Computed values

We ran TASK on a dangling O bond (one Ge back-bond) in the near-interface region of GeO2 on Ge(110) (1.6 Å from interface 1 on the amorphous GeO2 side) (remark: one site in one model; one charge is only metastable; the defect moves or rebonds away from this site; a nearby site is lower; a lower state of another sort isn't counted; its rebonding leaves an atom further out short of a bond; the same calculation in HSE06 missed its lab check) and found that its energy of the +1/0 charge transition level above the valence-band maximum of germanium is -1.30 eV.